{"compound": "Sr2PCl", "space_group": "R-3m, no. 166", "method": "a fit to the RPA's screening (on r2SCAN's bands)", "screening wave vector [Å⁻¹]": 1.20}